DFT results

crystal, symmetry, system, theory, remark, result
2H-GaS, -, +3% biaxial strain parallel to (0001), PBEsol+D3(BJ), -, E_strain 14.96 meV/atom; half-trace of the in-plane stress tensor (compression negative) 3.837 GPa
monoclinic HfN2Zr, C2/m, -, PET-OMAD-S (machine-learned potential), -, formation energy from the elements -1.60 eV/atom
orthorhombic N2OTi2, Cmc21, -, PBEsol, doubtful, hole conductivity effective mass (directional harmonic mean) 2.011 m₀
CaAg4Sb2, R-3m, -, r2SCAN, -, density of electronic states g(E) within roughly 0.2 eV on either side of the Fermi level 0.127 states/eV per atom